Computed values

divanadium nitride (V2N) (P-31m, No. 162), Zn solute, chemical potentials bounded by the elemental phases or spontaneous vacancy formation, competing compounds not considered by RPBE on r²SCAN geometries (remark: not checked against measurements) → Q_int (equilibrium, V-rich, from the most stable site) 3.90 eV, Q_int (equilibrium, N-rich, from the most stable site) 5.18 eV
HfC (Fm-3m), dissolved Re, rich limits set by the pure elements or spontaneous vacancies, ignoring other compounds by r2SCAN (remark: not checked against measurements) → Q_int (equilibrium, Hf-rich, from the most stable site) 8.07 eV, Q_int (equilibrium, C-rich, from the most stable site) 9.52 eV
tantalum nitride (TaN) (P-6m2, No. 187), Au solute, chemical potentials bounded by the elemental phases or spontaneous vacancy formation, competing compounds not considered by RPBE on r²SCAN geometries (remark: not checked against measurements) → Q_int (equilibrium, Ta-rich, from the most stable site) 10.34 eV, Q_int (equilibrium, N-rich, from the most stable site) 12.23 eV
tungsten mononitride (WN) (Pm-3m, No. 221), K solute, chemical potentials bounded by the elemental phases or spontaneous vacancy formation, competing compounds not considered by PBEsol on r²SCAN geometries (remark: not checked against measurements) → Q_int (equilibrium, W-rich, from the most stable site) 3.99 eV, Q_int (equilibrium, N-rich, from the most stable site) 3.99 eV
WSi2 (I4/mmm), dissolved Nb, rich limits set by the pure elements or spontaneous vacancies, ignoring other compounds by PBEsol on r²SCAN geometries (remark: not checked against measurements; may not be converged with the cell's size; this route is in doubt) → Q_int (equilibrium, W-rich, from the most stable site) 10.04 eV, Q_int (equilibrium, Si-rich, from the most stable site) 11.38 eV
zirconium (Zr) (P6_3/mmc, No. 194), Cr solute by r2SCAN (remark: this method missed its lab check) → equilibrium interstitial diffusion activation energy Q, measured from its lowest-energy site 1.74 eV